| Formula | Case | Theory | Mean length of its Ir-Ir bonds to the surface (before the kick) [Å] | Bader charge of the kicked Ir (before the kick) [e] | Mean Bader charge of the Ir bonded to it (before the kick) [e] |
|---|---|---|---|---|---|
| uncovered Ir(111) substrate | recoil ejection of Ir from the surface, topmost Ir atom kicked along the outward surface normal, bonded by 9 Ir-Ir bonds, 0.76 nm² supercell, T = 0 K | DFT (r2SCAN) | 2.70 | -0.06 | -0.02 |